Computed values

r²SCAN+U run on TmCoO3 (Pnma), (301) surface, no spin (remark: may be polar) finished: surface energy per unit area = 2.10 J/m^2
HSE06 run on trigonal CaMg2Bi2 (P-3m1, no. 164) finished: theoretical direct gap Eg^dir = 1.06 eV, crystal density = 5.59 g/cm3, E_compound − E_competing phases = -88 meV atom⁻¹ [experiment: density = 5.8 g/cm³ (Al2CaSi2 type, direct density measurement)]
G0W0@r²SCAN run on tetragonal CaMgAl3 (I-4m2, no. 119) finished: excited-electron lifetime at 2 eV from one-shot GW = 10.7 fs, inelastic mean free path (IMFP) of 2 eV electrons from G₀W₀ = 6.8 nm, inelastic mean free path (IMFP) of 5 eV electrons from G₀W₀ = 0.89 nm, G0W0 quasiparticle lifetime of holes 2 eV below the Fermi level = 5.9 fs, hot-hole inelastic mean free path λh at 2 eV from one-shot GW = 4.1 nm
r²SCAN+rVV10 with independent particles and HSE06's gap, at long wavelengths run on MgZnTe2 (P-4m2) finished: long-wavelength birefringence in the independent-particle approximation = 0.010, independent-particle refractive index in the long-wavelength limit = 2.49